DFT results

Sc2Ag3Ga2 [Cmmm] by HSE06 (remark: doubtful: it includes the strain energy of another functional's geometry) => ΔHf -0.35 eV/atom
Al8N4As3P [No. 8] by r²SCAN => ΔHf -0.81 eV/atom